Computed values

Within binary-encounter-Bethe (BEB) theory on G0W0 levels//ωB97X-D3(BJ), gaseous Sn(NMe2) (name: (dimethylamido)tin) (remark: not checked against measurements) is found to have a kiz (Maxwellian, Te = 2 eV) of 1.7e-15 m³/s, a kiz (Maxwellian, Te = 3 eV) of 7.6e-15 m³/s, a kiz (Maxwellian, Te = 5 eV) of 3.2e-14 m³/s and a kiz (Maxwellian, Te = 10 eV) of 1.2e-13 m³/s.

gaseous AlH2(PH3) (name: dihydrido(phosphine)aluminium) was studied in binary-encounter-Bethe (BEB) theory on G0W0 levels//ωB97X-D3(BJ) (remark: not checked against measurements), where its kiz (Maxwellian, Te = 2 eV) equals 1.2e-15 m³/s, its kiz (Maxwellian, Te = 3 eV) equals 5.7e-15 m³/s, its kiz (Maxwellian, Te = 5 eV) equals 2.5e-14 m³/s and its kiz (Maxwellian, Te = 10 eV) equals 9.6e-14 m³/s.

Within binary-encounter-Bethe (BEB) theory on G0W0 levels//ωB97X-D3(BJ), gaseous TaF5(NHMe2) (name: (dimethylamine)pentafluorotantalum) (remark: not checked against measurements) is found to have a kiz (Maxwellian, Te = 2 eV) of 7.5e-17 m³/s, a kiz (Maxwellian, Te = 3 eV) of 1.1e-15 m³/s, a kiz (Maxwellian, Te = 5 eV) of 1.1e-14 m³/s and a kiz (Maxwellian, Te = 10 eV) of 8.3e-14 m³/s.

Within binary-encounter-Bethe (BEB) theory on G0W0 levels//ωB97X-D3(BJ), gaseous Si(nBu)F2 (name: butyldifluorosilicon) (remark: not checked against measurements) is found to have a kiz (Maxwellian, Te = 2 eV) of 2.6e-16 m³/s, a kiz (Maxwellian, Te = 3 eV) of 2.3e-15 m³/s, a kiz (Maxwellian, Te = 5 eV) of 1.7e-14 m³/s and a kiz (Maxwellian, Te = 10 eV) of 9.8e-14 m³/s.